DFT results

[LDA] Ga5AlN6 in P31m, neutral Ga vacancy (site 1 of 2), 36-atom cell, from the pure elements (remark: doubtful: it includes the strain energy of another functional's geometry): formation energy = 8.25 eV
[optB86b-vdW] MgS in P3m1, neutral S-on-Mg antisite defect (site 7 of 8), magnesium-rich, 64 atoms/cell (remark: doubtful: it includes the strain energy of another functional's geometry): formation energy = 8.07 eV
[PBE] Hf2Zr3N5 in C2/m, neutral H interstitial, 30-atom cell, from the pure elements (remark: doubtful: it includes the strain energy of another functional's geometry): formation energy = 1.38 eV
[PBE] Ge₂SiN₄ in Cc, neutral N self-interstitial, 28-atom supercell, referenced to the pure elements: formation energy = 3.68 eV